First-principles data

SrAgRu$_{2}$O$_{8}$ (strontium silver ruthenium oxide) [C2/m] / DFT (r2SCAN) / logarithmic volume derivative of the magnetic moment 0.22 / incompressibility K 11.7 GPa